With r2SCAN ΔSCF on r2SCAN+rVV10 geometries, we obtain for a surface Mo atom (bonded to 10 Mo, and to Sn of the adsorbate; level with the adsorbate-free surface's top heavy atom) beside reacted Sn(NMe2)4 (split into C4H12N2Sn (on Mo) and 2 × C2H6N (on Mo)) on clean Mo(110) (coverage 0.89 per nm²) (remark: its lab check passed, but had no case like this; other products may be lower) a binding energy of the Mo 3d5/2 photoemission line (zero at the Fermi level, calibrated using one measured line) of 227.60 eV, a Mo 3d5/2 binding energy shift relative to the substrate peak of -0.29 eV, an initial-state component of the Mo 3d5/2 binding energy shift with respect to the substrate line of -0.24 eV and a final-state contribution to the Mo 3d5/2 core-level shift relative to the substrate peak of -0.05 eV.